First-principles data

| Crystal | Space group | System | Functional | Grain-interior phonon thermal conductivity parallel to a at 100 nm grain size [W m⁻¹ K⁻¹] | Intragrain lattice thermal conductivity along b for a grain size of 100 nm [W m⁻¹ K⁻¹] | c-axis κph within one 100 nm crystallite [W m⁻¹ K⁻¹] |
|---|---|---|---|---|---|---|
| monoclinic Be2ZnSe3 | Cc | T = 300 K | DFT-r2SCAN | 7.6 | 6.6 | 8.1 |